| compound | symmetry | case | method | remark | result |
|---|---|---|---|---|---|
| tetragonal W5Ge4Si6 | I4mm | Mo-for-W substitution (Mo_W) (next to 4 Ge and 6 Si), 20% Mo | PBEsol | - | density of states within about 0.4 eV of the Fermi level 0.185 states/eV per atom |
| Ba2WAlO6 | Fm-3m | Ga substituting for Al, 1 in 4 | optB88-vdW | - | density of states within about 0.4 eV of the Fermi level 0.476 states/eV per atom |
| hexagonal SrPt3Si2 | P63/mmc | - | PBEsol | doubtful | density of states within about 0.4 eV of the Fermi level 0.416 states/eV per atom |
| cubic Cu6BiO8 | Fm-3m | neutral Cu monovacancy (V_Cu), 30-atom cell | HSE06 | - | density of states within about 0.4 eV of the Fermi level 0.366 states/eV per atom |
| trigonal La3Pd2NiSn3 | P31m | - | r2SCAN | - | density of states within about 0.4 eV of the Fermi level 0.367 states/eV per atom |
| monoclinic La3Pt7Ag2 | C2/m | neutral La monovacancy (V_La) (20-fold site), 36-atom cell | optPBE-vdW | - | density of states within about 0.4 eV of the Fermi level 0.554 states/eV per atom |
| monoclinic MoWCo3Pt4 | Cm | - | TM | - | density of states within about 0.4 eV of the Fermi level 0.751 states/eV per atom; spin polarisation near the Fermi level -37.71 %; largest spin moment on one atom 1.566 μB |
| orthorhombic Cu2GeS3 | Imm2 | Se-for-S substitution (Se_S) (next to 3 Cu and 1 Ge), 1 in 15 | r2SCAN | - | density of states within about 0.4 eV of the Fermi level 0.118 states/eV per atom |
| Ti2NbSi2 | P4/mbm | neutral Nb vacancy, 30-atom cell | PBEsol | - | density of states within about 0.4 eV of the Fermi level 0.603 states/eV per atom |
| AuCu | Pmma | - | r2SCAN+SOC | - | density of states within about 0.4 eV of the Fermi level 0.278 states/eV per atom |
| cubic TiRuRhIn | F-43m | neutral Ti on the In site (Ti_In), 32-atom cell | OFR2 | - | density of states within about 0.4 eV of the Fermi level 0.435 states/eV per atom |
| Mg3Y3CuGe2 | P-62m | - | HSE06 | - | density of states within about 0.4 eV of the Fermi level 0.257 states/eV per atom |
| orthorhombic Sc6IrAg5 | Immm | Cd-for-Ag substitution (Cd_Ag) (site 1 of 3), 1 in 10 | HSE06 | - | density of states within about 0.4 eV of the Fermi level 0.552 states/eV per atom |
| rhombohedral IrCoNi2Al4 | R-3m | Ru-for-Ir substitution (Ru_Ir), 1 in 4 | HSE06 | - | density of states within about 0.4 eV of the Fermi level 0.172 states/eV per atom; spin polarisation near the Fermi level 31.45 %; net spin moment of the cell 9.024 μB; largest spin moment on one atom 1.576 μB |
| trigonal HfGe2 | P3212 | Ta-for-Hf substitution (Ta_Hf), 1 in 9 | HSE06 | - | density of states within about 0.4 eV of the Fermi level 0.276 states/eV per atom |
| trigonal Mg3IrCu2 | P-3m1 | neutral Mg monovacancy (V_Mg) (next to 7 Cu, 1 Ir and 6 Mg), 48-atom cell | mBEEF | - | density of states within about 0.4 eV of the Fermi level 0.315 states/eV per atom |
| hexagonal ZrSe | P63/mmc | - | GFN1-xTB (tight binding) | - | density of states within about 0.4 eV of the Fermi level 2.808 states/eV per atom |
| monoclinic Y3Ag2Al7 | C2/m | Cd-for-Al substitution (Cd_Al) (6-fold site), 1 in 21 | PBEsol | - | density of states within about 0.4 eV of the Fermi level 0.400 states/eV per atom |
| Ag9In5 | P3m1 | - | r2SCAN+SOC | doubtful | density of states within about 0.4 eV of the Fermi level 0.303 states/eV per atom |
| rhombohedral Ni3AuSb8 | R-3 | neutral Sb on the Au site (Sb_Au), 48-atom cell | PBEsol | - | density of states within about 0.4 eV of the Fermi level 0.415 states/eV per atom |
| hexagonal Ti2W2AlC3 | P-6m2 | - | HLE17 | - | density of states within about 0.4 eV of the Fermi level 0.587 states/eV per atom |
| L12 Pt3Ag | Pm-3m | As substituting for Ag, 1 in 8 | LDA | - | density of states within about 0.4 eV of the Fermi level 0.866 states/eV per atom |
| Cr2GaC MAX phase | P63/mmc | - | LDA | - | density of states within about 0.4 eV of the Fermi level 0.933 states/eV per atom |
| hexagonal Zr5Sb3As | P63/mcm | Sn-for-Sb substitution (Sn_Sb), 1 in 12 | mBEEF | - | density of states within about 0.4 eV of the Fermi level 0.507 states/eV per atom |
| ScSbS | P4/nmm | - | LDA | doubtful | density of states within about 0.4 eV of the Fermi level 0.089 states/eV per atom |
| tetragonal Y2ScGaN | P4/mmm | neutral Ga on the Sc site (Ga_Sc), 30-atom cell | r2SCAN | - | density of states within about 0.4 eV of the Fermi level 0.429 states/eV per atom |
| orthorhombic La5As4S | Fmmm | Bi-for-As substitution (Bi_As) (site 1 of 2), 1 in 12 | HSE06 | - | density of states within about 0.4 eV of the Fermi level 0.201 states/eV per atom |
| rhombohedral RbEuS2 | R-3m | Se-for-S substitution (Se_S), 1 in 14 | HSE06 | - | density of states within about 0.4 eV of the Fermi level 0.028 states/eV per atom; spin polarisation near the Fermi level 98.23 %; net spin moment of the cell 42 μB; largest spin moment on one atom 6.151 μB |
| Hf4TiC5 | I4/m | Ta substituting for Ti, 1 in 4 | LDA | - | density of states within about 0.4 eV of the Fermi level 0.157 states/eV per atom |
| trigonal Sc2Pt3Sn | P-3m1 | - | r2SCAN+SOC | - | density of states within about 0.4 eV of the Fermi level 0.475 states/eV per atom |
| orthorhombic Ta5Ti3C8 | C222 | W-for-Ti substitution (W_Ti) (site 2 of 2), 1 in 6 | SCAN+rVV10 | - | density of states within about 0.4 eV of the Fermi level 0.299 states/eV per atom |
| rhombohedral SrLaTeSe | R3m | neutral Se on the Te site (Se_Te), 28-atom cell | HSE06 | - | density of states within about 0.4 eV of the Fermi level 0.371 states/eV per atom |